According to r²SCAN, tin at the coincidence-lattice interface of iridium (111) with the titanium-terminated (111) face of TiN (one solute atom per 1.02 nm², with TiN strained 0.8% and 0.8% to fit a 16:13 surface-cell match at 13.9° rotation) (remark: not checked against measurements; an idealized interface, with no sites tried inside the TiN) has a segregation energy at the most stable site, relative to a substitutional site in bulk Ir (negative = favorable segregation) of -0.38 eV.
According to RPBE, Cu at the coherent interface of Ir(111) with Ru(0001) (one solute atom per 0.77 nm², matched at 1:1 surface cells, rotated by 0°, Ru strained by 0.5% and 0.5%) (remark: not checked against measurements; an idealized interface, with no sites tried inside the Ru) has a segregation energy at the most stable site, relative to a substitutional site in bulk Ir (negative = favorable segregation) of -0.04 eV.
According to RPBE, Mg at the Σ3 (111)[1-10] symmetric tilt grain boundary in fcc Ir (one solute atom per 0.77 nm²) (remark: the same calculation in r2SCAN missed its lab check) has a segregation energy at the most stable site, relative to a substitutional site in bulk Ir (negative = favorable segregation) of -0.18 eV.
According to RPBE, Cu at the Ir(111)/N-terminated wurtzite AlN(000-1) coincidence interface (one solute atom per 0.77 nm², with AlN strained 1% and 1% to fit a 4:3 surface-cell match at 30° rotation) (remark: not checked against measurements; an idealized interface, with no sites tried inside the AlN) has a segregation energy at the most stable site, relative to a substitutional site in bulk Ir (negative = favorable segregation) of -0.47 eV.